Computed values

## Ba2NbS4 (barium niobium sulfide) (I4/mmm)
r2SCAN results
spin polarisation of the current, negative for the minority spin: 0.00 %
lowest plasma frequency of any direction: 0.14 eV
highest plasma frequency of any direction: 2.99 eV
resistivity times mean free path: 41.9 10⁻¹⁶ Ω m²
resistivity times mean free path, along the best axis: 28.0 10⁻¹⁶ Ω m²
root-mean-square Fermi velocity: 4.66 10⁵ m/s

## intermetallic YAl (Cmcm)
r2SCAN results
spin polarisation of the current, negative for the minority spin: 36 %
lowest plasma frequency of any direction: 2.71 eV
highest plasma frequency of any direction: 3.65 eV
resistivity times mean free path: 19.7 10⁻¹⁶ Ω m²
resistivity times mean free path, along the best axis: 15.3 10⁻¹⁶ Ω m²
resistivity times mean free path, along the worst axis: 28.2 10⁻¹⁶ Ω m²

## CdO (Pm-3m)
r2SCAN results
spin polarisation of the current, negative for the minority spin: 0.00 %
lowest plasma frequency of any direction: 1.11 eV
highest plasma frequency of any direction: 1.11 eV
resistivity times mean free path: 218.5 10⁻¹⁶ Ω m²
resistivity times mean free path, along the best axis: 218.5 10⁻¹⁶ Ω m²
resistivity times mean free path, along the worst axis: 218.5 10⁻¹⁶ Ω m²

## A15 IrMo3
r2SCAN results
spin polarisation of the current, negative for the minority spin: 0.00 %
lowest plasma frequency of any direction: 4.32 eV
highest plasma frequency of any direction: 4.32 eV
resistivity times mean free path: 9.4 10⁻¹⁶ Ω m²
resistivity times mean free path, along the best axis: 9.4 10⁻¹⁶ Ω m²
resistivity times mean free path, along the worst axis: 9.4 10⁻¹⁶ Ω m²

## Hf3GeN (Cmcm)
r²SCAN+rVV10 results
spin polarisation of the current, negative for the minority spin: 0.00 %
root-mean-square Fermi velocity: 4.20 10⁵ m/s
lowest plasma frequency of any direction: 2.46 eV
resistivity times mean free path: 19.0 10⁻¹⁶ Ω m²
resistivity times mean free path, along the best axis: 11.5 10⁻¹⁶ Ω m²
resistivity times mean free path, along the worst axis: 32.3 10⁻¹⁶ Ω m²

## Y3As2Te (P-3m1)
r2SCAN results
spin polarisation of the current, negative for the minority spin: 0.00 %
lowest plasma frequency of any direction: 2.07 eV
highest plasma frequency of any direction: 3.90 eV
resistivity times mean free path: 30.3 10⁻¹⁶ Ω m²
resistivity times mean free path, along the best axis: 23.2 10⁻¹⁶ Ω m²
resistivity times mean free path, along the worst axis: 78.7 10⁻¹⁶ Ω m²

## Hf2B3 (hafnium boride) (Cmcm)
r2SCAN results
spin polarisation of the current, negative for the minority spin: 0.00 %
lowest plasma frequency of any direction: 3.80 eV
highest plasma frequency of any direction: 5.11 eV
resistivity times mean free path: 16.9 10⁻¹⁶ Ω m²
resistivity times mean free path, along the best axis: 11.7 10⁻¹⁶ Ω m²
resistivity times mean free path, along the worst axis: 22.6 10⁻¹⁶ Ω m²

## intermetallic HfZrMo2 (Fm-3m)
r2SCAN results
spin polarisation of the current, negative for the minority spin: -4 %
lowest plasma frequency of any direction: 7.90 eV
highest plasma frequency of any direction: 7.90 eV
resistivity times mean free path: 4.4 10⁻¹⁶ Ω m²
resistivity times mean free path, along the best axis: 4.4 10⁻¹⁶ Ω m²
resistivity times mean free path, along the worst axis: 4.4 10⁻¹⁶ Ω m²

## intermetallic SrIrIn2 (Cmcm)
r2SCAN results
spin polarisation of the current, negative for the minority spin: 0.00 %
lowest plasma frequency of any direction: 2.82 eV
highest plasma frequency of any direction: 4.76 eV
resistivity times mean free path: 17.6 10⁻¹⁶ Ω m²
resistivity times mean free path, along the best axis: 13.2 10⁻¹⁶ Ω m²
resistivity times mean free path, along the worst axis: 34.8 10⁻¹⁶ Ω m²

## BaSrGa4 (P6/mmm)
r2SCAN results
spin polarisation of the current, negative for the minority spin: 0.00 %
lowest plasma frequency of any direction: 1.79 eV
highest plasma frequency of any direction: 3.85 eV
resistivity times mean free path: 23.8 10⁻¹⁶ Ω m²
resistivity times mean free path, along the best axis: 18.1 10⁻¹⁶ Ω m²
resistivity times mean free path, along the worst axis: 63.8 10⁻¹⁶ Ω m²

## Ca3YTi4O12 (calcium yttrium titanium oxide) (Im-3m)
r²SCAN+rVV10 results
spin polarisation of the current, negative for the minority spin: 0.00 %
root-mean-square Fermi velocity: 3.80 10⁵ m/s
lowest plasma frequency of any direction: 2.59 eV
resistivity times mean free path: 28.3 10⁻¹⁶ Ω m²
resistivity times mean free path, along the best axis: 28.3 10⁻¹⁶ Ω m²
resistivity times mean free path, along the worst axis: 28.3 10⁻¹⁶ Ω m²

## intermetallic TaMo3 (Immm)
r2SCAN results
spin polarisation of the current, negative for the minority spin: 0.00 %
lowest plasma frequency of any direction: 6.55 eV
highest plasma frequency of any direction: 7.33 eV
resistivity times mean free path: 9.0 10⁻¹⁶ Ω m²
resistivity times mean free path, along the best axis: 8.2 10⁻¹⁶ Ω m²
resistivity times mean free path, along the worst axis: 10.5 10⁻¹⁶ Ω m²

## intermetallic Li2SrBi2 (P4/nmm)
r2SCAN results
spin polarisation of the current, negative for the minority spin: 0.00 %
lowest plasma frequency of any direction: 0.76 eV
highest plasma frequency of any direction: 5.81 eV
resistivity times mean free path: 25.1 10⁻¹⁶ Ω m²
resistivity times mean free path, along the best axis: 17.0 10⁻¹⁶ Ω m²
resistivity times mean free path, along the worst axis: 460.9 10⁻¹⁶ Ω m²

## Cs2TlMgBr6 (Fm-3m)
r²SCAN+rVV10 results
spin polarisation of the current, negative for the minority spin: 0.00 %
root-mean-square Fermi velocity: 3.54 10⁵ m/s
lowest plasma frequency of any direction: 1.61 eV
resistivity times mean free path: 68.9 10⁻¹⁶ Ω m²
resistivity times mean free path, along the best axis: 68.9 10⁻¹⁶ Ω m²
resistivity times mean free path, along the worst axis: 68.9 10⁻¹⁶ Ω m²

## WC-type HfS
r²SCAN+rVV10 results
spin polarisation of the current, negative for the minority spin: 0.00 %
root-mean-square Fermi velocity: 3.40 10⁵ m/s
lowest plasma frequency of any direction: 0.91 eV
resistivity times mean free path: 202.3 10⁻¹⁶ Ω m²
resistivity times mean free path, along the best axis: 176.7 10⁻¹⁶ Ω m²
resistivity times mean free path, along the worst axis: 218.2 10⁻¹⁶ Ω m²

## ScZr4N4 (scandium zirconium nitride) (I4/m)
r2SCAN results
spin polarisation of the current, negative for the minority spin: 0.00 %
lowest plasma frequency of any direction: 3.64 eV
highest plasma frequency of any direction: 4.82 eV
resistivity times mean free path: 15.4 10⁻¹⁶ Ω m²
resistivity times mean free path, along the best axis: 12.5 10⁻¹⁶ Ω m²
resistivity times mean free path, along the worst axis: 17.4 10⁻¹⁶ Ω m²

## intermetallic Ti2ZnIn (P4/mmm)
r2SCAN results
spin polarisation of the current, negative for the minority spin: 0.00 %
lowest plasma frequency of any direction: 2.01 eV
highest plasma frequency of any direction: 4.00 eV
resistivity times mean free path: 23.8 10⁻¹⁶ Ω m²
resistivity times mean free path, along the best axis: 18.6 10⁻¹⁶ Ω m²
resistivity times mean free path, along the worst axis: 55.1 10⁻¹⁶ Ω m²

## Hf4BN3 (Pm-3m)
r2SCAN results
spin polarisation of the current, negative for the minority spin: 0.00 %
lowest plasma frequency of any direction: 5.72 eV
highest plasma frequency of any direction: 5.72 eV
resistivity times mean free path: 12.0 10⁻¹⁶ Ω m²
resistivity times mean free path, along the best axis: 12.0 10⁻¹⁶ Ω m²
resistivity times mean free path, along the worst axis: 12.0 10⁻¹⁶ Ω m²

## Sr3Sb4O12 (Im-3m)
r2SCAN results
spin polarisation of the current, negative for the minority spin: 0.00 %
lowest plasma frequency of any direction: 3.20 eV
highest plasma frequency of any direction: 3.20 eV
resistivity times mean free path: 43.4 10⁻¹⁶ Ω m²
resistivity times mean free path, along the best axis: 43.4 10⁻¹⁶ Ω m²
resistivity times mean free path, along the worst axis: 43.4 10⁻¹⁶ Ω m²

## D022 Ga3Hf (I4/mmm)
r2SCAN results
spin polarisation of the current, negative for the minority spin: 0.00 %
lowest plasma frequency of any direction: 5.12 eV
highest plasma frequency of any direction: 5.71 eV
resistivity times mean free path: 15.1 10⁻¹⁶ Ω m²
resistivity times mean free path, along the best axis: 14.6 10⁻¹⁶ Ω m²
resistivity times mean free path, along the worst axis: 16.2 10⁻¹⁶ Ω m²

## Co3Ge2Si (P1)
r2SCAN results
spin polarisation of the current, negative for the minority spin: 0.00 %
lowest plasma frequency of any direction: 0.89 eV
highest plasma frequency of any direction: 0.94 eV
resistivity times mean free path: 93.8 10⁻¹⁶ Ω m²
resistivity times mean free path, along the best axis: 88.8 10⁻¹⁶ Ω m²
resistivity times mean free path, along the worst axis: 102.1 10⁻¹⁶ Ω m²

## HfRu6P4 (hafnium ruthenium phosphide) (P-6m2)
r2SCAN results
spin polarisation of the current, negative for the minority spin: 0.00 %
lowest plasma frequency of any direction: 2.20 eV
highest plasma frequency of any direction: 3.86 eV
resistivity times mean free path: 21.8 10⁻¹⁶ Ω m²
resistivity times mean free path, along the best axis: 12.6 10⁻¹⁶ Ω m²
resistivity times mean free path, along the worst axis: 34.3 10⁻¹⁶ Ω m²

## Tc2Si (technetium silicide) (Pnma)
r2SCAN results
spin polarisation of the current, negative for the minority spin: 0.00 %
lowest plasma frequency of any direction: 2.46 eV
highest plasma frequency of any direction: 4.24 eV
resistivity times mean free path: 12.3 10⁻¹⁶ Ω m²
resistivity times mean free path, along the best axis: 7.8 10⁻¹⁶ Ω m²
resistivity times mean free path, along the worst axis: 19.9 10⁻¹⁶ Ω m²

## intermetallic Au2Cd3 (I4/mmm)
r2SCAN results
spin polarisation of the current, negative for the minority spin: 0.00 %
lowest plasma frequency of any direction: 7.53 eV
highest plasma frequency of any direction: 8.51 eV
resistivity times mean free path: 10.4 10⁻¹⁶ Ω m²
resistivity times mean free path, along the best axis: 9.9 10⁻¹⁶ Ω m²
resistivity times mean free path, along the worst axis: 11.8 10⁻¹⁶ Ω m²